Calculated properties

wurtzite cadmium(II) selenide (P6_3mc, hexagonal), (10-10) slab, slab thickness = 7.5 Å by DFT-r2SCAN -> computed smallest direct gap 1.731 eV [expt.: bulk CdSe (α, P63mc): band gap 1.74 eV (298 K)]
Fe2P2O7 (iron(II) pyrophosphate) (C2/m, monoclinic) by HSE12s -> largest spin moment on one atom 3.746 μB
YRh2Bi2 (Pmmn) by DFT-r2SCAN -> lattice constant a 4.622 Å, lattice constant b 4.808 Å, lattice constant c 10.10 Å, density 10.54 g/cm³, mean distance to the nearest neighbour 2.863 Å, shortest distance between two atoms 2.851 Å
CuGeSr (I4_1md, tetragonal), (110) slab, slab thickness = 6.1 Å by DFT-r2SCAN -> work function 3.43 eV
NbO2 (niobium(IV) oxide) (P-1, triclinic), (100) slab, slab thickness = 8.3 Å by PBEsol+DMFT -> largest lasting moment of a d shell in the paramagnet 0.241 μB, largest instantaneous moment of a d shell 1.454 μB, mass enhancement of the quasiparticles 1.210
CaMg5Pt6 (Cmmm, orthorhombic) by DFT-r2SCAN -> density of states within about 0.4 eV of the Fermi level 0.229 states/eV per atom
Co2Ir2Ru (P-3m1, trigonal) by OFR2 -> magnetic moment 0.69 μB/atom
SiTi2 (I4/mcm, tetragonal), (100) slab, slab thickness = 12.2 Å by HSE12s (remark: doubtful: it includes the strain energy of another functional's geometry) -> surface energy 3.02 J/m2
AlRhRuTi (F-43m, cubic), (110) slab, slab thickness = 10.6 Å by DFT-PBEsol -> surface energy 2.70 J/m2
Rh5Ti6V (C2/m, monoclinic), Au at the Rh position (Au_Rh) (next to 4 Rh, 8 Ti and 2 V), 1 of 15 replaced by HSE12s -> density of states within about 0.4 eV of the Fermi level 0.587 states/eV per atom
CoGa4Ir2 (R-3m, rhombohedral), neutral Ir on the Co site (Ir_Co), supercell size: 28 atoms, reference: pure elements by DFT-HSE06 (remark: doubtful: it includes the strain energy of another functional's geometry) -> formation energy -0.88 eV
ordered Al0.125In0.875P0.25Sb0.75 (Pm, monoclinic) by DFT-r2SCAN -> mean distance from Al to its 4 nearest neighbours 2.609 Å, mean distance from In to its 4 nearest neighbours 2.775 Å
C4Hf3Mo3Nb2 (P3m1, trigonal), Fe at the Mo position (Fe_Mo) (site 2 of 3), 1 of 12 replaced by DFT-PBEsol -> density of states within about 0.4 eV of the Fermi level 0.693 states/eV per atom, spin polarisation near the Fermi level -3.36 %, net spin moment of the cell 2.665 μB, largest spin moment on one atom 1.958 μB
thoreaulite (O6SnTa2) by evGW0@PBEsol -> computed widest gap near the Fermi level 3.925 eV, computed gap between filled and empty levels 3.925 eV
AsSeCl, sheet by DFT-HSE06 (remark: doubtful) -> ionization potential 6.13 eV
CrF8Mn2Sr (Cmmm, orthorhombic), (100) slab, slab thickness = 3.5 Å by HSEsol (remark: not the ground state) -> ionization potential 4.20 eV
AuC2InTi4 (P-6m2, hexagonal), (11-20) slab, slab thickness = 7.7 Å by DFT-HSE06 -> density of states within about 0.2 eV of the Fermi level 0.466 states/eV per atom
Ni2Ti3 (P4/mmm, tetragonal), (110) slab, slab thickness = 6.3 Å by AM05 -> work function 3.40 eV
Ir4Al2InSn3 (Pm) by DFT-HSE06 -> formation energy -0.50 eV/atom
CuIn4Mg (I4/mcm, tetragonal), neutral Cu on the In site (Cu_In), supercell size: 24 atoms, reference: pure elements by DFT-PBEsol -> formation energy 0.61 eV
HgMgSe2 (I-42d) by DFT-r2SCAN -> volume 27.9 Å³/atom
CdS7Zn6 (C2, monoclinic), neutral Cu interstitial (Cu_i), supercell size: 28 atoms, reference: pure elements by DFT-HSE06 (remark: doubtful: it includes the strain energy of another functional's geometry) -> formation energy 3.13 eV
Ta3Ag2 (Fmmm) by vdW-DF3-opt1 -> density of states within about 0.4 eV of the Fermi level 0.595 states/eV per atom
OSeTe (P2_1/m, monoclinic), neutral missing O atom (v_O), supercell size: 24 atoms, reference: pure elements by r2SCAN+D3(BJ) (remark: doubtful: the cell's symmetry or starting geometry may have kept it from a lower structure) -> formation energy 2.10 eV
AgZn2Zr (P4/mmm, tetragonal), neutral Zn on the Zr site (Zn_Zr), supercell size: 32 atoms, reference: pure elements by PET-MAD-S 1.6 (machine-learned potential) -> formation energy 0.80 eV
Cs3YF6 (P-1), neutral F vacancy (site 3 of 3), 30-atom cell by DFT-PBEsol (remark: doubtful: the result may have an error that comes from the set-up or the analysis) -> largest spin moment on one atom 0.043 μB
ordered In0.1Ga0.3Al0.6As0.6Sb0.4 (C2, monoclinic) by DFT-HSE06 -> formation energy -0.39 eV/atom
MoRhTi3 (Cmcm, orthorhombic), (001) slab, slab thickness = 6.6 Å by vdW-DF-C09 -> computed band gap 0.00 eV
ordered Cd0.4Hg0.6S0.2Te0.8 (Cm, monoclinic), (010) slab, slab thickness = 9.0 Å by DFT-r2SCAN -> ionization potential 5.42 eV
O6SnV2 (P-31m, trigonal), (11-20) slab, slab thickness = 9.7 Å by DFT-r2SCAN (remark: doubtful: the run may have ended in a false, metastable or unconverged electronic or spin state) -> magnetic moment 0.11 μB/atom
Ag7Pd2 (P-62m, hexagonal) by AM05 -> density of states within about 0.4 eV of the Fermi level 0.308 states/eV per atom
Rb4K4Ag4AsP3 (Cm) by DFT-r2SCAN -> formation energy -0.44 eV/atom